Computed values

compound	symmetry	theory	maximum local magnetic moment [μ_B]	saturation magnetic polarisation Js [T]	abs((N_↑ − N_↓)/(N_↑ + N_↓)) at EF [%]	ferromagnetic stabilization energy relative to the lowest competing magnetic order [meV per magnetic atom]
BaCrH4	P4/mmm	r2SCAN meta-GGA	2.42	0.56	20	20
KW2O6	Fd-3m	r2SCAN meta-GGA	0.23	0.09	100	26